{"compound": "Ga3ZnAuPt", "space_group": "#129", "system": "(203) surface plane", "method": "r²SCAN", "work function [eV]": 4.4}
{"compound": "cobalt ditelluride", "space_group": "#61", "system": "(001) surface plane", "method": "r2SCAN+rVV10", "work function [eV]": 4.6}
{"compound": "CdSn2As2", "space_group": "I41/amd", "system": "(112) surface", "method": "r2SCAN+rVV10", "work function [eV]": 4.9}
{"compound": "CoRe2ScB3", "space_group": "#63", "system": "(021) surface plane", "method": "r²SCAN", "work function [eV]": 4.2}
{"compound": "FeRu", "space_group": "P63/mmc", "system": "(10-10) surface", "method": "r²SCAN", "work function [eV]": 4.7}
{"compound": "Sn2Ba", "space_group": "#164", "system": "(10-11) surface plane", "method": "r²SCAN", "work function [eV]": 3.4}
{"compound": "Ni2Zr", "space_group": "#227", "system": "(100) surface plane, ISPIN = 1", "method": "r²SCAN", "work function [eV]": 3.9}
{"compound": "AlMnTh", "space_group": "#74", "system": "(101) surface plane", "method": "r²SCAN", "work function [eV]": 3.1}
{"compound": "HfTi4Mn2", "space_group": "R-3m", "system": "(20-25) surface", "method": "r²SCAN", "work function [eV]": 3.4}
{"compound": "AlFe6Si", "space_group": "#123", "system": "(112) surface plane", "method": "r²SCAN", "work function [eV]": 4.7}
{"compound": "diiridium phosphide", "space_group": "#225", "system": "(210) surface plane", "method": "r²SCAN", "work function [eV]": 5.3}
{"compound": "Pd17La2", "space_group": "#166", "system": "(10-11) surface plane", "method": "r²SCAN", "work function [eV]": 4.2}
{"compound": "SrSi6", "space_group": "#63", "system": "(100) surface plane", "method": "r²SCAN", "work function [eV]": 3.8}
{"compound": "TiRbTe2", "space_group": "#166", "system": "(10-14) surface plane", "method": "r²SCAN", "work function [eV]": 3.4}
{"compound": "VLi2N2", "space_group": "#137", "system": "(101) surface plane", "method": "r²SCAN", "work function [eV]": 1.8}
{"compound": "Cr2CN", "space_group": "#194", "system": "(10-11) surface plane", "method": "r²SCAN", "work function [eV]": 4.9}
{"compound": "Bi2MnTi4", "space_group": "#140", "system": "(110) surface plane", "method": "r²SCAN", "work function [eV]": 4.8}
{"compound": "CoLuC", "space_group": "#131", "system": "(101) surface plane", "method": "GGA-PBEsol", "work function [eV]": 3.5}
{"compound": "NiAs-type chromium(II) selenide", "space_group": "#194", "system": "(21-30) surface plane", "method": "r2SCAN+rVV10", "work function [eV]": 4.5}
{"compound": "antiperovskite MgCo3C", "space_group": "Pm-3m", "system": "(110) surface", "method": "r²SCAN", "work function [eV]": 4.3}
{"compound": "BeCo2Ti", "space_group": "#166", "system": "(01-18) surface plane", "method": "r²SCAN", "work function [eV]": 4.4}
{"compound": "Fe2VGa", "space_group": "Fm-3m", "system": "(311) surface", "method": "r²SCAN", "work function [eV]": 4.1}
{"compound": "TmB12C2", "space_group": "#74", "system": "(011) surface plane", "method": "r²SCAN", "work function [eV]": 4.5}
{"compound": "MnCu", "space_group": "P4/mmm", "system": "(211) surface", "method": "r²SCAN", "work function [eV]": 4.1}